[r2SCAN+rVV10] α-cristobalite SiO2(101) with 4.9 F per nm², ligand transfer F* + BI3 → I* + BFI2, which hands I to a top Si atom (originally bonded to 3 O and 1 F), 1.63 nm² cell: length of the newly formed I-Si bond in the product = 2.40 Å